We ran DFT-r2SCAN on Te-site P (P_{Te}) (10-fold site) in K5Te3 (space group P-1) (1 of 12 replaced) (remark: doubtful: the moment doesn't fit the electron count, so bands are partly filled on this k-mesh) and found that its net spin magnetization integrated over the cell is 2 Bohr magnetons and its largest local magnetic moment (spin contribution) is 1.293 Bohr magnetons.

We ran DFT-r2SCAN on a (100) slab of BeCaPb2Ti (space group P4/nmm) (film 9.0 angstroms in thickness) (remark: doubtful: it includes the strain energy of another functional's geometry) and found that its surface energy is 0.77 J/m^2.

We ran RPBE on a neutral vacancy on the Bi sublattice (V_{Bi}) in pyrite-type Bi2Pt (24-atom supercell) and found that its average DOS within approximately ±0.4 eV of the Fermi level is 0.425 states/eV per atom.

We ran DFT (LDA) on Mg3Zn5S8 (space group Pm) and found that its calculated largest energy gap near the Fermi level is 2.201 eV and its calculated energy gap between occupied and unoccupied states is 2.201 eV.